| Crystal | Method | Remark | Reaction energy (each species adsorbed separately) [eV] |
|---|---|---|---|
| MoOBr* dissociation to MoO* and Br* on the Mo/N termination of β-Mo2N(001) | rev-vdW-DF2 | this method puts whole depositions too far uphill | 0.67 |